Calculated properties

Task: estimate the DFT-r2SCAN result for the (11-20) surface of La2PdNiSb2 [P-6m2] (4.5 Å thin film).
Answer: ⟨dNN⟩ 2.638 Å, slab thickness between the outermost nuclei 2.950 Å and shortest interatomic contact 2.523 Å

Task: estimate the DFT-r2SCAN result for the (110) surface of TiSnS4 [Imma] (5.0 Å film).
Answer: ⟨dNN⟩ 2.349 Å, slab thickness between the outermost nuclei 3.342 Å and shortest interatomic contact 2.258 Å